DFT results

Task: estimate the DFT-r2SCAN result for Ru [P6_3/mmc] (stretched along [0001] with all other stress components relaxed to a constant 8 GPa hydrostatic pressure, stress and strain in excess of their hydrostatic values) (remark: past the first instability in r2SCAN).
Answer: minimum Ru–Ru distance at maximum stress among atoms that are neighbors in the unstrained crystal 2.6 Å and largest separation of initially neighboring ruthenium atoms at the highest stress reached 2.91 Å